Simulation summary

Within DFT-r2SCAN, Al1 Au1 Dy1 [Pnma, No. 62] is found to have a ρλ along the worst axis of 31.0 ×10⁻¹⁶ Ω m².
Ta3W [Cmmm] was studied in DFT-r2SCAN, where its ρλ along the worst axis equals 7.18 ×10⁻¹⁶ Ω m².
Within DFT-r2SCAN, Ag2 Ba2 Ca3 [C2/m, No. 12] is found to have a ρλ along the worst axis of 35.6 ×10⁻¹⁶ Ω m² and a transport spin polarization of -15 %.
B12 Ba1 Gd1 [P4/mmm, No. 123] was studied in DFT-r2SCAN, where its ρλ along the worst axis equals 52.6 ×10⁻¹⁶ Ω m².
Within DFT-r2SCAN, As2 Pu1 Zr1 [R-3m, No. 166] is found to have a ρλ along the worst axis of 974 ×10⁻¹⁶ Ω m².
Y2ScPd5Al2 [P4/mbm] was studied in DFT-r2SCAN, where its ρλ along the worst axis equals 16.7 ×10⁻¹⁶ Ω m².
Within DFT-r2SCAN, La1 Rh3 Sn2 [P6/mmm, No. 191] is found to have a ρλ along the worst axis of 41.6 ×10⁻¹⁶ Ω m².
Ca3 La2 Mg4 [P-3m1, No. 164] was studied in DFT-r2SCAN, where its ρλ along the worst axis equals 28.4 ×10⁻¹⁶ Ω m² and its transport spin polarization equals -7 %.
Pd9AgSb2 [P4/mmm] was studied in DFT-r2SCAN, where its ρλ along the worst axis equals 23.5 ×10⁻¹⁶ Ω m².
Within r2SCAN+rVV10, Ca4 Cu1 Rh2 Zn1 [P-6m2, No. 187] is found to have a ρλ along the worst axis of 22.3 ×10⁻¹⁶ Ω m².
Within DFT-r2SCAN, Bi1 Mg14 Zr1 [P-6m2, No. 187] is found to have a ρλ along the worst axis of 30.7 ×10⁻¹⁶ Ω m².
Within DFT-r2SCAN, Ni1 Ti2 V3 [R-3m, No. 166] is found to have a ρλ along the worst axis of 17.5 ×10⁻¹⁶ Ω m².